1. Li$_2$BaSiO$_4$ (space group I$\bar{4}$2m, No. 121): LDA (remark: doubtful: it includes the strain energy of another functional's geometry) formation energy -2.92 eV/atom
2. TiCoAl$_2$ (space group P4/mmm, No. 123): RPA@r2SCAN formation energy -0.44 eV/atom
3. AlGaSe$_5$ (space group I$\bar{4}$, No. 82): vdW-DF-C09 formation energy -0.50 eV/atom
4. Ba$_2$NiN$_2$ (space group Fmmm, No. 69): PBEsol (remark: doubtful: it relaxed to a cell whose proportions differ from the given one's by over 8%) formation energy -0.50 eV/atom